r2SCAN+rVV10 run on phosphorus on the boron site in freestanding monolayer h-BN (remark: depends on the cell's size; not checked against measurements) finished: formation energy when neutral (from black P and α-B) = 3.01 eV
rev-vdW-DF2 run on a bilayer of α-In2Se3-type Ga2Se3 (fourfold side down) in AbBcA BaAcB stacking, sites lettered from the bottom, anions in capitals (remark: not checked against measurements; rough, as the gap is nearly or fully closed; sensitive to the choice of valence shells) finished: vertical distance between the nearest atomic planes of adjacent layers = 3.164 Å
r2SCAN+rVV10 run on hydroxylated monoclinic HfO2(-111), with 2.3 terminal OH and 2.3 bridging OH per nm², band of the Si-O stretch of O bonded to two Hf and Si (mixed with the skeletal bend at Si bonded to three C and O; one mode per cell) at the reacting site after the step O-H* + SiMe3(NMe2) → O-SiMe3* + HNMe2, 1.3 nm² cell (remark: such values missed their lab check in r2SCAN+rVV10; the product may have lower forms) finished: harmonic wavenumber = 906 1/cm, vibrational wavenumber in the harmonic approximation with hydrogen exchanged for deuterium = 895 1/cm
HSE06 hybrid DFT run on cubic Dy2O3, substitutional Cl impurity at the O site (Cl_O) (remark: a lower state may be missing; this method missed its lab check on levels) finished: 300 K emission peak width (FWHM) for capture of a VBM hole by the 0 charge state = 0.63 eV
PBE0-D3(BJ)/SMD//B3LYP-D4 with no outer waters run on formation of [GaCl3(H2O)] from [GaCl2(H2O)4]⁺ and Cl⁻ in aqueous solution with release of 3 H2O (remark: the same calculation in ωB97M-V/SMD missed its lab check; the method's mean absolute error on like measurements is 8.8 log units) finished: log10 of the association constant at 25 °C = 12.6
r2SCAN+rVV10 run on Si,C-codoped wurtzite Al0.67Sc0.33N with 2.08% of the cation sites occupied by Si and 2.08% of the anion sites by C, zero pressure, one Al31Sc16SiCN47 SQS finished: longitudinal sound velocity v33^D = 8.85 km s⁻¹
RPBE + a Boltzmann size-effect model run on LiPt in P-6m2, averaged over orientations, single crystal with fully diffuse surfaces (remark: not checked against measurements; its bulk resistivity comes from a calculation that missed its lab check) finished: line resistivity at 295 K (5 nm CD, aspect ratio 1) = 40.5 micro-ohm cm, line resistivity at 295 K (10 nm CD, aspect ratio 1) = 23.5 micro-ohm cm, line resistivity at 295 K (20 nm CD, aspect ratio 1) = 14.8 micro-ohm cm, line resistivity at 295 K (50 nm CD, aspect ratio 1) = 9.55 micro-ohm cm
optB88-vdW//rev-vdW-DF2 run on the reaction CH3C(CH2)NC(CH3)NC(CH2)CH2* + O* → CH3C(CH)NC(CH3)NC(CH2)CH2* + OH* on Cu(111) (remark: the same calculation in rev-vdW-DF2 missed its lab check) finished: E_act vs. separately adsorbed reactants = 0.81 eV
optB88-vdW//rev-vdW-DF2 run on C–N bond cleavage in chemisorbed CN, leaving C and N adatoms on Mo(321) (remark: the same calculation in rev-vdW-DF2 missed its lab check) finished: activation energy from the adsorbed reactant = 1.10 eV
r2SCAN+rVV10 run on SiH(NMe2)3 adsorbed on Si(100)-(2×1), with one H on each dimer atom, non-dissociative adsorption, θ = 0.85 nm⁻² (remark: not checked against measurements) finished: adsorption energy (negative if bound) = -0.56 eV
r2SCAN on r2SCAN+rVV10 geometries run on amorphous HfSiO4, one Ar atom, at one cell's bottleneck, in a ring of 3 Hf, 2 Si and 5 O atoms, centred 2.04 Å from the nearest atom of the undisturbed glass, closest contact Ar to O 2.58 Å (remark: not checked against measurements; a learned potential made the glass) finished: activation energy for permeation, from the gas phase to the top of the easiest path through the glass = 2.52 eV, energy barrier for diffusion along the easiest path through the glass (highest point minus lowest-energy site) = 2.28 eV
r2SCAN+rVV10 run on one Cs atom on free-standing monolayer 1T-PtS2 with one S vacancy in the upper face, where it lands from below finished: QTAIM charge of Cs = 0.89 e, Hirshfeld spin moment of Cs = 0.00 Bohr magnetons, total magnetization = 1 Bohr magnetons, nearest-neighbour Cs–S distance = 3.39 Å, nearest-neighbour Cs–Pt distance = 3.91 Å
DFT (PBEsol) run on Ce-doped t-ZrO2 (P42/nmc) at 12.5% of cation sites, with dopants filling successive neighbouring cation planes perpendicular to the polar-phase c axis, Zr28Ce4O64 supercell, zero stress finished: shortest lattice parameter of the pseudocubic cell = 5.112 Å, intermediate pseudocubic lattice parameter = 5.119 Å, longest edge of the pseudocubic cell = 5.205 Å
PBEsol + Boltzmann transport with a constant relaxation time run on Hf2Cd in #139, structure optimized with r2SCAN (remark: the same calculation in r2SCAN missed its lab check on Hall coefficients for a constant mean free path; a component's sign depends on the scattering that is assumed) finished: ordinary RH at 295 K (H ∥ a, low-field limit, negative if electron-like) = 12.8 ×10⁻¹⁰ m³/C, ordinary Hall coefficient R0 in the low-field limit (T = 295 K, H ∥ c, negative for electrons) = 0.586 ×10⁻¹⁰ m³/C, direction-averaged ordinary low-field Hall coefficient RH at 295 K (negative for electrons) = 8.75 ×10⁻¹⁰ m³/C
RPBE ΔSCF on r2SCAN+rVV10 geometries run on clean (110) surface of RuAl, F atom (bonded to Al and Ru of the surface) of reacted SiF4 (split into F3Si (on Ru) and F (on Al and Ru)), adsorption density 1.00 nm⁻² (remark: its lab check passed, but had no case like this; other products may be lower) finished: F 1s binding energy (referenced to the Fermi level, calibrated to one measured line) = 684.18 eV
ωB97X-D3(BJ) run on gaseous Cu(acac)(N2)⁻, doublet, anion of: (acetylacetonato)(dinitrogen)copper (remark: the ion is at best metastable) finished: q_Hirshfeld(Cu) = 0.29 e, stockholder (Hirshfeld) charge of the coordinated acetylacetonate = -0.64 e, Hirshfeld charge on the dinitrogen ligand = -0.65 e, Hirshfeld spin density on Cu = 0.13, Hirshfeld spin population on the acetylacetonato ligand = 0.02, Hirshfeld spin population on the dinitrogen ligand = 0.85
HSE06 ΔSCF on r2SCAN+rVV10 geometries run on bare, unpassivated (-111) surface of the monoclinic polymorph of ZrO2, surface O atom (bonded to 2 Zr, and to Si of the adsorbate; 0.2 Å above the adsorbate-free surface's top heavy atom) beside reacted SiCl4 (split into Cl3Si (on O and Zr) and Cl (on Zr)), adsorption density 0.75 nm⁻² (remark: its lab check passed, but had no case like this; other products may be lower) finished: BE(O 1s) relative to E_vac of the surface prior to adsorption (single-line experimental calibration) = 536.73 eV, XPS chemical shift of O 1s from the substrate component = 1.55 eV
PBEsol ΔSCF on r2SCAN+rVV10 geometries run on gaseous tris(dimethylamino)(methyl)silane (SiMe(NMe2)3), C atom (bonded to 3 H and Si), free molecule finished: C 1s photoelectron peak position on a vacuum-referenced binding-energy scale calibrated with one experimental line = 289.56 eV, C 1s CLS relative to C coordinated to 4 H in an isolated CH4 molecule = -1.28 eV
scalar-relativistic PBE0 run on neutral Kr atom interacting with a neutral Bi atom in vacuum, lowest unrestricted SCF solution located (remark: unlike r2SCAN's) finished: number of excess majority-spin electrons at a distance of 0.6 Å = 3, number of excess majority-spin electrons at a distance of 2.6 Å = 1
DFT (PBEsol) run on wurtzite AlN co-doped with Zn (6.25% of cation sites) and Mo (2.08% of cation sites), zero external stress, single Al44Zn3MoN48 SQS cell, concerted ferroelectric switching via layered hexagonal geometry (remark: not checked against measurements) finished: switching barrier Eb = 176.4 meV per formula unit, ΔE(reversed − initial), same dopant site occupancy = -5.1 meV per formula unit, Ps along c (ΔP/2) = 132.2 μC/cm2
r2SCAN with HSE06 band edges run on 4H-SiC in P63mc, Br on C's site, on the 2b site with 4 Si neighbours at a mean 1.88 Å, in the growth that favours it most, with chemical potentials relative to the elements of -1.15 eV for Br and -0.59 eV for C (remark: not converged with the cell's size; an unsure finite-size correction; not checked against measurements) finished: formation energy in the +3 charge state with the Fermi level at the valence band maximum = 2.27 eV, defect formation enthalpy with the Fermi energy at midgap = 6.97 eV
r2SCAN+rVV10 run on bare W(110), reaction HfCl4 → HfCl3* + Cl* at a full inhibitor layer of diethyl sulfide (bound by Et2S → C2H5S* + C2H5*; 2.7 per nm²), less one molecule per cell,, 1.48 nm² cell finished: transition-state Hf–Cl distance (reacting atoms) = 4.23 Å, transition-state Hf–W distance (reacting atoms) = 3.19 Å, transition-state Cl–W distance (reacting atoms) = 2.53 Å
r2SCAN+rVV10 run on hydrogenated amorphous silicon carbonitride (a-SiCN:H, 39 at.% H, Si36N22C28H54 cell), reaction Si-H + HBr → Si-Br + H2 of one molecule with one Si-H bond, at one 1.49 Å bond picked as typical, with the attacked Si bonded to 2 H and 2 C, and the leaving H to 1 Si, in the product (remark: the glass is a bond-switching model) finished: distance of the molecule's bromine atom from the attacked silicon atom = 2.27 Å
HSE06 hybrid DFT run on wurtzite AlN in P63mc, Zr on Al's site next to interstitial H, in its lowest form at each charge (remark: the pair may not be bound; not checked against measurements) finished: lowest principal elastic dipole moment at charge +2 and EF = Ev (positive sign: defect expands the lattice) = 9.2 eV, second-largest principal value of the elastic dipole tensor Pij at q = +2 with the Fermi level at the valence band edge (positive sign for expansion) = 9.6 eV, elastic dipole tensor, max. principal value (q = +2, EF at VBM, > 0 for expansion) = 21.5 eV
HSE06 hybrid DFT run on near-interfacial V_O in an amorphous Al2O3/In3GaZn2O8 bilayer, both layers amorphous, distance to interface 2 = 2.1 Å, in a-Al2O3, Al coordination number 2 (remark: one site in one model; shallow levels aren't counted; a lower structure may be missing) finished: most stable charge state over the full EF range of the a-In3GaZn2O8 bandgap = 2 e
r2SCAN molecular dynamics run on bare α-Al2O3(0001), recoil ejection of Al from the surface, kick along the outward normal to the Al atom, which has 6 Al-O bonds to the surface and lies 1.01 Å below the highest atom, 1.37 nm² cell at 0 K (remark: not checked against measurements) finished: estimated residual outward kinetic energy of Al after escape, for a recoil energy of 25.2 eV = 1.02 eV, estimated residual outward kinetic energy of Al after escape, for a recoil energy of 29.86 eV = 8.08 eV
transition-state theory on rev-vdW-DF2//r2SCAN+rVV10 run on a-Si2N2O with NH2, OH and NH surface densities of 1.7, 3.4 and 3.4 nm⁻², reaction N-H* + PCl3 → N-PCl2* + HCl, surface cell area 1.18 nm², p = 10 Pa (remark: this method missed its lab check on sticking probabilities; its edge-sharing tetrahedra may be unusually reactive; one patch of a glass that a learned potential made; the saddle covers only part of the step; the slab has a lower form) finished: Arrhenius activation energy of the reaction from the adsorbed state at 250 °C = 0.89 eV, log10[k(250 °C)/s⁻¹] for the adsorbed precursor state reacting = 2.5, base-10 logarithm of the reactive sticking coefficient, 250 °C = -9.8
PBE0-D3(BJ)//ωB97X-D3(BJ) run on the product complex of the gas-phase reaction Zr(N(CH3)2)4 + cyclo[NHSiH2NHSiH2] → Zr(cyclo[NSiH2NHSiH2])(N(CH3)2)3 + HN(CH3)2, singlet; second reactant: a molecular model of a silazane ring of two Si; surface modeled: silicon nitride (remark: not checked against measurements; a structure keeps a stray imaginary mode) finished: enthalpy relative to the separated reactants at 298 K = -96.8 kJ/mol
DFT (PBEsol) run on amorphous SiO2 with 4.1 OH per nm², band of the O-H stretch of hydrogen-bonded OH bonded to Si (2 modes per cell) at the reacting site after the step O-H* + Si(nPr)(OMe)3 → O-Si(nPr)(OMe)2* + MeOH, 1.5 nm² cell (remark: such values missed their lab check in r2SCAN+rVV10; one small patch, and a learned potential made the glass; the product may have lower forms) finished: intensity-weighted mean harmonic frequency = 3203 1/cm
r2SCAN meta-GGA run on Hf0.5Zr0.5O2 (polar orthorhombic, No. 29) doped with Gd on 6.25% of cation sites and F on 3.12% of anion sites, zero pressure, one Hf15Zr15Gd2O62F2 SQS (remark: not checked against measurements; 4f levels left out) finished: calculated bandgap energy (counting any defect levels) = 4.6 eV
harmonic transition-state theory on r2SCAN+rVV10//rev-vdW-DF2 run on I abstraction from SiIN(C(CH3)(NCH3))(CH3)* by the Si-terminated NiSi2(111) surface to give SiN(C(CH3)(NCH3))(CH3)* and I* (remark: the same calculation in rev-vdW-DF2 missed its lab check on barriers) finished: lg(k_fwd/s⁻¹) at 200 °C = 9.6, lg(k_fwd/s⁻¹) at 300 °C = 10.1, lg(k_fwd/s⁻¹) at 400 °C = 10.4, log₁₀(k_−1/s⁻¹), reverse step, per site with θ = 1 for each reacting adsorbate, T = 300 °C = 8.9
LAK + Boltzmann transport with a constant mean free path run on LuAu3 in #59, r²SCAN geometry, a < c < b setting (remark: the same calculation in r2SCAN missed its lab check; the mean Hall coefficient's sign depends on the scattering that is assumed) finished: ordinary RH at 295 K (H ∥ a, low-field limit, negative if electron-like) = -0.173 ×10⁻¹⁰ m³/C, ordinary Hall coefficient R0 at 295 K in a weak field parallel to b (negative for electron-like carriers) = 0.210 ×10⁻¹⁰ m³/C, ordinary Hall coefficient R0 in the low-field limit (T = 295 K, H ∥ c, negative for electrons) = 2.66 ×10⁻¹⁰ m³/C, direction-averaged ordinary low-field Hall coefficient RH at 295 K (negative for electrons) = 0.900 ×10⁻¹⁰ m³/C